Computed values

HoCdMnScO6 (P-1) / r²SCAN+U (remark: 4f levels left out) / calculated direct band gap: 2.64 eV
Bi2Se5 (P-3) / DFT-HSE06 / calculated direct band gap: 1.02 eV